- As₀.₄₇Se₀.₅₃ glass: r2SCAN+D3 (remark: a learned potential made the glass) ΔE_f -0.00852 eV/atom
- amorphous Hf37Zr36Al27 oxide: r²SCAN (remark: a learned potential made the glass) dielectric constant κ (static) 16.9